Calculated properties

r²SCAN predicts that an In atom (bonded to 5 O; 3.93 Å from the defect) at an O vacancy holding one H (charge -1; as H on metal; the missing O was bonded to 1 In and 2 Ga; nearest metals Ga at 1.5 Å, Zn at 1.6 Å, Zn at 2.3 Å, Ga at 2.5 Å and Ga at 3.0 Å) in non-crystalline InGaZnO<sub>4</sub> (remark: not checked against measurements; a learned potential made the glass; metals trap two of the electrons, and in HSE06 such forms are almost never as stable as charge +1; without the cell's charged background, about 0.2 eV higher per unit of positive charge; with the core hole its sign may differ) has an initial-state In 1s binding-energy shift (relative to its element's mean in the defect-free film) of 0.08 eV and an initial-state In 1s binding-energy shift (relative to the same atom without the defect) of -0.17 eV.